Calculated properties

InAl₂SeS₂ [C2/m] | HSE06+D3(BJ) | calculated energy band gap: 2.06 eV